We ran DFT-PBEsol on MgTaCo2 (space group P4/mmm) (-0.8% biaxial strain in the (001) plane) and found that its density of states within about 0.2 eV of the Fermi level is 0.768 states/eV per atom, its mean Fermi velocity is 2.770 10⁵ m/s, its spin polarisation near the Fermi level is 11.64 %, its largest spin moment on one atom is 0.320 μB, its energy relative to the unstrained cell is 1.684 meV/atom and its mean in-plane stress, positive in tension is -2.467 GPa.
We ran DFT (r2SCAN) on Cu7 Sn1 (space group Fm$\bar{3}$m, no. 225) and found that its density of states within about 0.2 eV of the Fermi level is 0.285 states/eV per atom.
We ran LDA (VWN) on L12 TiRh$_3$ and found that its density of states within about 0.2 eV of the Fermi level is 0.934 states/eV per atom and its mean Fermi velocity is 4.031 10⁵ m/s.
We ran DFT (r2SCAN) on La3RuZn2 (space group P4/mmm) (-1.6% biaxial strain in the (001) plane) and found that its density of states within about 0.2 eV of the Fermi level is 0.941 states/eV per atom, its energy relative to the unstrained cell is 2.812 meV/atom and its mean in-plane stress, positive in tension is -1.145 GPa.
When Ga2 Ir1 Sc1 (space group Cmcm, no. 63) (external pressure of 1.5 GPa) is calculated with DFT-PBEsol, the density of states within about 0.2 eV of the Fermi level is 0.591 states/eV per atom.
We ran optB88-vdW on Ag2 Al3 Ba1 (space group P6/mmm, no. 191) and found that its density of states within about 0.2 eV of the Fermi level is 0.391 states/eV per atom.
When Cd4 Cu1 (space group I4/mmm, no. 139) (at the lattice parameters of Au$_4$Cu) is calculated with DFT (LDA), the density of states within about 0.2 eV of the Fermi level is 0.319 states/eV per atom.
We ran rSCAN on Pd1 Sn2 (space group Fm$\bar{3}$m, no. 225) and found that its density of states within about 0.2 eV of the Fermi level is 0.367 states/eV per atom and its mean Fermi velocity is 10.18 10⁵ m/s.
We ran AM05 on Au1 In1 Sn2 (space group I4/mmm, no. 139) (at the lattice parameters of AuAg$_2$In) and found that its density of states within about 0.2 eV of the Fermi level is 0.368 states/eV per atom.
When Al1 Au1 Ca1 Sr1 (space group Amm2, no. 38) is calculated with HSE12, the density of states within about 0.2 eV of the Fermi level is 0.642 states/eV per atom and the mean Fermi velocity is 5.364 10⁵ m/s.
We ran mTASK on orthorhombic WP$_2$ (ε$_{biax}$ = +1% in the (100) plane) and found that its density of states within about 0.2 eV of the Fermi level is 0.147 states/eV per atom.
We ran DFT (LDA) on Ag1 Al2 Cu1 (space group Cm, no. 8) and found that its density of states within about 0.2 eV of the Fermi level is 0.326 states/eV per atom, its mean Fermi velocity is 9.498 10⁵ m/s, its Drude plasma energy (mean over directions) is 8.107 eV and its resistivity times mean free path, ρλ (mean over directions) is 8.478 10⁻¹⁶ Ω m².
When Ge1 Ru5 (space group P$\bar{3}$m1, no. 164) (at the lattice parameters of Fe$_5$Ge) is calculated with DFT (LDA), the density of states within about 0.2 eV of the Fermi level is 0.816 states/eV per atom.
When Cu1 Fe1 S1 (space group P4/nmm, no. 129) is calculated with DFT-PBEsol (remark: doubtful), the density of states within about 0.2 eV of the Fermi level is 0.415 states/eV per atom and the Poisson's ratio (Hill average) is 0.304.
We ran MS2 on Mg5 Y3 (space group I4/mmm, no. 139) and found that its density of states within about 0.2 eV of the Fermi level is 0.731 states/eV per atom.
When ordered Zr$_{0.5}$Ti$_{0.5}$NiCuIn (space group P$\bar{4}$m2, no. 115) is calculated with DFT-PBEsol, the density of states within about 0.2 eV of the Fermi level is 0.488 states/eV per atom, the shear modulus (Hill average) is 56.00 GPa, the Young's modulus (Hill average) is 149.3 GPa, the elastic constant C11 is 242.9 GPa, the elastic constant C12 is 74.72 GPa and the elastic constant C13 is 128.1 GPa.